Relaxed structures from a DFT study of Sb on Ga's site in GaP (F-43m)

They can include metastable forms and reference structures, such as a clean host or a free molecule. Learned potentials proposed many of the starting structures, and made any amorphous part.

A periodic cell (Ga107P108Sb), relaxed in HSE06:
216
Lattice="0 0 16.3558 0 16.3559 0 -16.3559 0 0" pbc="T T T"
Ga -8.178 2.726 0.001
Ga -2.688 2.688 0.048
Ga -5.431 5.431 0.007
Ga -16.349 5.462 0.007
Ga -10.866 5.485 0.001
Ga -13.627 8.181 -0.001
Ga -8.164 8.164 -0.002
Ga -2.726 8.178 0.001
Ga -5.485 10.866 0.001
Ga -8.181 13.627 -0.001
Ga -5.462 16.349 0.007
Sb -16.131 16.131 0.224
P -15.018 12.307 1.338
P -12.307 15.018 1.338
P -9.541 1.364 1.363
P -4.113 1.364 1.379
P -12.206 4.143 1.374
P -6.82 4.092 1.367
P -1.364 4.113 1.379
P -14.987 6.82 1.369
P -9.527 6.836 1.372
P -4.092 6.82 1.367
P -6.836 9.527 1.372
P -1.364 9.542 1.363
P -12.274 9.553 1.361
P -4.143 12.207 1.374
P -9.553 12.274 1.361
P -6.82 14.987 1.369
P -14.843 1.659 1.513
P -1.658 14.844 1.512
Ga -8.181 0.001 2.729
Ga -13.614 0.06 2.742
Ga -10.888 2.736 2.733
Ga -5.467 2.736 2.738
Ga -13.622 5.46 2.734
Ga -8.176 5.46 2.732
Ga -2.736 5.467 2.738
Ga -10.909 8.191 2.727
Ga -5.46 8.176 2.732
Ga -0.001 8.181 2.729
Ga -13.65 10.931 2.706
Ga -8.191 10.909 2.727
Ga -2.736 10.888 2.733
Ga -10.931 13.65 2.706
Ga -5.46 13.622 2.733
Ga -0.06 13.615 2.741
Ga -2.827 0.015 2.806
Ga -0.015 2.828 2.807
P -15.018 15.018 4.049
P -12.239 1.38 4.117
P -6.821 1.362 4.099
P -1.373 1.373 4.091
P -14.982 4.143 4.15
P -9.531 4.096 4.099
P -4.093 4.093 4.095
P -12.262 6.825 4.094
P -6.814 6.815 4.099
P -1.362 6.821 4.099
P -9.546 9.546 4.091
P -4.096 9.531 4.099
P -14.994 9.553 4.082
P -1.38 12.239 4.117
P -12.28 12.28 4.076
P -6.825 12.262 4.094
P -9.553 14.995 4.082
P -4.143 14.982 4.149
Ga -0.006 0.006 5.449
Ga -13.629 8.191 5.447
Ga -10.913 10.913 5.443
Ga -13.65 13.65 5.425
Ga -8.191 13.629 5.447
Ga -10.888 0.006 5.468
Ga -5.485 -0.001 5.49
Ga -13.622 2.736 5.468
Ga -8.174 2.73 5.462
Ga -2.731 2.731 5.462
Ga -10.901 5.458 5.455
Ga -5.452 5.452 5.463
Ga 0.001 5.485 5.49
Ga -8.181 8.181 5.454
Ga -2.73 8.174 5.462
Ga -5.458 10.901 5.455
Ga -0.006 10.888 5.468
Ga -2.736 13.622 5.468
P -14.993 1.364 6.814
P -9.525 1.366 6.83
P -4.093 1.364 6.823
P -12.257 4.096 6.825
P -6.808 4.086 6.828
P -1.364 4.093 6.823
P -14.984 6.836 6.829
P -9.537 6.816 6.819
P -4.086 6.808 6.828
P -12.264 9.546 6.809
P -6.816 9.537 6.819
P -1.366 9.525 6.83
P -14.994 12.274 6.803
P -9.546 12.265 6.809
P -4.096 12.257 6.825
P -12.274 14.994 6.803
P -6.836 14.984 6.829
P -1.364 14.993 6.814
Ga -13.627 0.001 8.175
Ga -8.164 0.002 8.192
Ga -2.726 -0.001 8.178
Ga -10.894 2.73 8.182
Ga -5.444 2.725 8.194
Ga 0.001 2.726 8.178
Ga -2.725 5.444 8.194
Ga -13.624 5.46 8.179
Ga -8.173 5.452 8.183
Ga -10.902 8.181 8.175
Ga -5.452 8.173 8.183
Ga -0.002 8.164 8.192
Ga -13.629 10.909 8.165
Ga -8.181 10.902 8.175
Ga -2.73 10.894 8.182
Ga -10.909 13.629 8.165
Ga -5.46 13.624 8.179
Ga -0.001 13.627 8.175
P -12.257 1.362 9.535
P -1.359 1.359 9.541
P -14.989 4.092 9.536
P -9.528 4.086 9.548
P -12.257 6.815 9.541
P -6.807 6.807 9.549
P -14.984 9.527 9.52
P -9.537 9.537 9.54
P -4.086 9.528 9.548
P -12.262 12.262 9.531
P -6.814 12.257 9.541
P -1.362 12.257 9.535
P -14.987 14.987 9.536
P -9.527 14.984 9.52
P -4.092 14.989 9.536
P -6.796 1.358 9.56
P -4.077 4.077 9.562
P -1.358 6.796 9.56
Ga -10.866 -0.001 10.871
Ga -13.618 2.736 10.889
Ga -8.162 2.725 10.912
Ga -2.711 2.711 10.925
Ga -16.349 5.431 10.925
Ga -5.443 5.443 10.913
Ga -10.893 5.452 10.904
Ga -13.624 8.176 10.896
Ga -8.173 8.173 10.904
Ga -2.725 8.162 10.912
Ga -10.901 10.901 10.898
Ga -5.452 10.893 10.904
Ga 0.001 10.866 10.871
Ga -13.622 13.622 10.896
Ga -8.176 13.624 10.896
Ga -2.736 13.618 10.889
Ga -16.349 16.349 10.894
Ga -5.431 16.349 10.925
P -14.977 1.364 12.243
P -14.982 12.206 12.213
P -12.206 14.982 12.213
P -1.364 14.977 12.243
P -4.051 1.34 12.305
P -9.533 1.364 12.263
P -12.261 4.093 12.263
P -6.794 4.077 12.279
P -1.34 4.051 12.305
P -14.989 6.82 12.264
P -9.528 6.808 12.269
P -4.077 6.794 12.279
P -12.257 9.531 12.26
P -6.808 9.528 12.269
P -1.364 9.533 12.263
P -9.531 12.257 12.26
P -4.093 12.261 12.263
P -6.82 14.989 12.264
Ga -13.55 0.015 13.528
Ga -0.015 13.549 13.528
Ga -8.178 -0.001 13.629
Ga -10.894 2.731 13.625
Ga -5.431 2.711 13.645
Ga -8.162 5.444 13.631
Ga -2.711 5.431 13.645
Ga -13.618 5.467 13.62
Ga -10.894 8.174 13.625
Ga -5.444 8.162 13.631
Ga 0.001 8.178 13.629
Ga -13.622 10.888 13.62
Ga -8.174 10.894 13.625
Ga -2.731 10.894 13.625
Ga -10.888 13.622 13.62
Ga -5.467 13.618 13.62
Ga -16.308 2.687 13.668
Ga -2.688 16.308 13.668
P -14.843 14.843 14.697
P -12.265 1.373 14.983
P -6.815 1.359 14.996
P -14.977 4.113 14.992
P -9.533 4.093 14.991
P -4.051 4.051 15.016
P -12.257 6.821 14.993
P -6.796 6.796 14.998
P -1.359 6.815 14.996
P -14.993 9.542 14.992
P -9.525 9.525 14.99
P -4.093 9.533 14.991
P -12.239 12.239 14.976
P -6.821 12.257 14.993
P -1.373 12.265 14.983
P -9.541 14.993 14.992
P -4.113 14.977 14.992
P -1.28 1.28 15.076
Ga -10.907 0.006 16.35
Ga -13.55 2.828 16.341
Ga -10.888 10.888 16.35
Ga -0.006 10.907 16.35
Ga -2.827 13.55 16.341
Ga -13.614 13.614 16.296
